Calculated properties

(101)-oriented alpha-cristobalite SiO2 with 4.9 Q3 Si-OH surface sites per nm², band of the O-H stretch of OH bonded to Ru (one mode per cell) at the reacting site after the step O-Ru(C5H5)(CO)2* + H2O → O-Ru(OH)(CO)2* + CpH (earlier: RuCpEt(CO)2 binds at O-H and loses Et as C2H6), cell covering 1.6 square nanometres by r²SCAN+rVV10 (remark: not checked against measurements; the product may have lower forms) → surface-normal component of the infrared intensity per cell 25 km/mol
NH2/NH-terminated β-Si3N4(0001) (6.0 NH2 nm⁻², 6.0 NH nm⁻²), band of the N-H stretch of weakly hydrogen-bonded NH bonded to two Si (one mode per cell) at the reacting site after the step N-H* + Ru(EtCp)(dmpd) → N-Ru(EtCp)* + Hdmpd (dmpd = 2,4-dimethylpentadienyl), cell covering 1.5 square nanometres by DFT (PBEsol) (remark: not checked against measurements; the product may have lower forms) → surface-normal component of the infrared intensity per cell 11 km/mol